CoCu3Al6 (P3m1), -1.5% uniaxial strain along [1-100] by TPSS => average DOS within approximately ±0.2 eV of the Fermi level 0.193 states/eV per atom
ReO3-type ScF3 by WC => computed Eg 6.22 eV
Y2AuMg (Fm-3m) by DFT-PBEsol => average DOS within approximately ±0.2 eV of the Fermi level 0.872 states/eV per atom, average Fermi velocity 3.257 10⁵ m/s
VHfRu2N4 (#160) by DFT-r2SCAN => magnetic moment per atom 0.12 μB per atom
Zn3Hg4Te7 (#160), ordered R3m structure with 14% unlike-atom pairs by DFT-r2SCAN => volume 32.5 Å³/atom
Sn2GaZr5 (#140) by DFT-r2SCAN => volume 21.6 Å³/atom
Fe9PdCo2 (#123) by DFT-r2SCAN => magnetic moment per atom 2.38 μB per atom
Ni2Nb5 (#139) by MACE-MPA-0 (machine-learned potential) => volume 16.1 Å³/atom
SiS2 (#140) by SCAN+rVV10 => median photon energy of the optical transitions 7.626 eV
TaSrNO2 (#99) by SCAN => volume 13.6 Å³/atom
GeGa4Se7 (#164) by rev-vdW-DF2 => average DOS within approximately ±0.4 eV of the Fermi level 0.241 states/eV per atom
NbWAl10 (P312) by DFT-PBEsol => stiffness matrix element C33 261.8 GPa, stiffness matrix element C44 96.71 GPa, ν_VRH 0.204, isotropic aggregate VP 7.059 km s⁻¹, aggregate shear-wave velocity VS 4.303 km s⁻¹, θD from elastic constants 566.7 K